[r2SCAN+rVV10] P42/nmc tetragonal ZrO2, La on 6.25% of cation sites, compensating O vacancies on 1.56% of O sites, Zr30La2O63 SQS supercell, one configuration, matched to the polar phase's (111) plane at +1% biaxial strain, own lowest-energy orientation: mean Born effective charge of La = 4.25 e, mean Born effective charge of Zr = 5.40 e, mean Born effective charge of O = -2.71 e